Calculated properties

SiGe11 [P3m1]
functional: PET-OMAD-S (machine-learned potential)
G_VRH: 43.17 GPa
modulus of elasticity (Hill average): 106.8 GPa
single-crystal elastic constant C11: 130.2 GPa
single-crystal elastic constant C12: 42.16 GPa
single-crystal elastic constant C13: 30.97 GPa
single-crystal elastic constant C33: 139.1 GPa